First-principles data

Pd2AuSe3 (space group P-3m1) | r²SCAN | Pd 4d partial density of states at the Fermi level per eV per Pd atom 0.20 | Au 5d partial density of states at the Fermi level per eV per Au atom 0.25 | Se 4p partial density of states at the Fermi level per eV per Se atom 0.27